Computed values

| Formula | Symmetry | Case | Method | Remark | Result | measured |
|---|---|---|---|---|---|---|
| Au2Al2Sn | P-3m1 | - | DFT (r2SCAN) | - | energy of formation -0.22 eV/atom | - |
| Hf5ZrN6 | C2/m | - | DFT (r2SCAN) | - | density 12.66 g/cm³; energy above competing phases 41 meV/atom; cohesive energy 7.41 eV/atom; states at Fermi level 0.29 per eV per atom | - |
| Cs3SbSe3 | P213 | - | r²SCAN+rVV10 | - | energy of formation -1.16 eV/atom | - |
| (331) Sc2IrAg surface | Fm-3m | - | r²SCAN+rVV10 | - | work function 3.66 eV | - |
| HgSn(BO3)2 | R-3 | - | r²SCAN+rVV10 | - | energy of formation -1.98 eV/atom | - |
| Bi4SnS7 | P-3m1 | - | the study of doping limits (r²SCAN+rVV10, against HSE06's band edges) | - | n-type doping limit below the conduction-band bottom 0.11 eV; p-type doping limit above the valence-band top 0.78 eV | - |
| Y4C2I5 | C2/m | - | r²SCAN+rVV10 | - | shear modulus 21 GPa; Young's modulus 54 GPa | - |
| Ba2MgSi2O7 | P-421m | - | hybrid DFT (HSE06) | - | theoretical least direct gap 6.37 eV; density 4.24 g/cm³; energy above competing phases -20 meV/atom | Ba2MgSi2O7 (phase not stated): density = 4.26 g/cm³ (Eu-doped) |
| (102) Co2TiSn surface | P4/mmm | slab: large | learned potential, on a structure that it relaxed and DFT didn't | - | adsorption energy of H by a learned potential, on a structure that it relaxed and DFT didn't -0.94 eV; adsorption energy of N by a learned potential, on a structure that it relaxed and DFT didn't -1.48 eV; adsorption energy of H less that of N by a learned potential, on a structure that it relaxed and DFT didn't 0.54 eV | - |
| NpNi2Si2 | I4/mmm | - | DFT (r2SCAN) | - | net moment 0.00 μB/atom | - |
| (111) YWN2 surface | P-1 | - | DFT (r2SCAN) | - | surface energy 1.34 J/m2 | - |
| Sr2Zn3O5 | Immm | - | HSEsol | - | net moment 0.00 μB/atom | - |
| (011) SrBi2 surface | P21/m | - | r²SCAN+rVV10 | - | surface energy 0.57 J/m2 | - |
| BaCaTe2 | R-3m | - | the study of doping limits (r²SCAN+rVV10, against HSE06's band edges) | - | p-type doping limit above the valence-band top -0.46 eV; n-type doping limit below the conduction-band bottom -1.25 eV; lower doping limit -1.25 eV | - |
| CaGa2 | P63/mmc | (10-13) surface | DFT (r2SCAN) | - | surface energy 1.01 J/m2 | - |
| Hg2BeTe3 | Cc | - | a search for surface states (r²SCAN) | may differ on a face or cut of like energy | theoretical part of the gap that surface states fill 0.00 eV; theoretical reach of filled surface states into the gap 0.00 eV; theoretical reach of empty surface states into the gap 0.00 eV | - |
| KSO2Br | Pmmn | N on O's site | the study of a defect (r²SCAN+rVV10, along one configuration coordinate) | - | defect's Huang-Rhys factor 18.1; room-temperature width of the acceptor's emission band 0.56 eV | - |
| Ba2VS4 | Pnma | - | DFT (r2SCAN) | the magnetic order is undecided | net moment 0.14 μB/atom | - |
| SrMg3Cd8Te12 | P1 | - | HSEsol | - | energy of formation -0.73 eV/atom | - |
| CaSb2F12 | P-4m2 | - | HSE06+D3 | - | energy of formation -2.64 eV/atom | - |
| BaGe(AsO4)2 | C2/m | - | DFT (r2SCAN) | - | volume 14.0 Å³/atom | - |
| Ag16BiGa8Al7Te32 | I-4 | - | r²SCAN+rVV10 | - | energy of formation -0.32 eV/atom | - |
| In4Se3S2 | C2/m | - | r²SCAN+rVV10 | - | density 5.47 g/cm³; energy above competing phases 76 meV/atom; cohesive energy 3.39 eV/atom; states at Fermi level 0.16 per eV per atom | - |
| Th4AlGe | I422 | - | DFT (r2SCAN) | - | energy of formation -0.44 eV/atom | - |
| Ca7ZnF16 | Fm-3m | - | PBE0 | - | net moment 0.00 μB/atom | - |
| Ti2NbC2 | C2/c | - | DFT (PBEsol) | - | net moment 0.00 μB/atom | - |
| lithium cyanamide | I4/mmm | - | DFT (r2SCAN) | - | density 1.54 g/cm³; cohesive energy 4.83 eV/atom | density = 1.51 g/cm³ (tetragonal) |
| calcium metasilicate | Imma | - | hybrid DFT (HSE06) | - | theoretical least direct gap 6.04 eV; density 4.25 g/cm³; energy above competing phases 225 meV/atom | CaSiO3 (pseudowollastonite (triclinic), P-1): density = 2.899 g/cm³ (298 K) |
| CuZn3InS5 | P1 | - | DD-r²SCANH with spin-orbit coupling | - | theoretical band gap 2.47 eV | - |
| Sr2ZnTeO6 | P21/c | - | hybrid DFT (HSE06) | - | net moment 0.00 μB/atom | - |
| scheelite-type praseodymium arsenate | - | - | the free ion's multiplets | - | free f ion's effective moment at 300 K 3.6 μB | - |
| Sn3Se4 | Pbam | - | DFT (r2SCAN) | - | shear modulus 11 GPa; Young's modulus 26 GPa | - |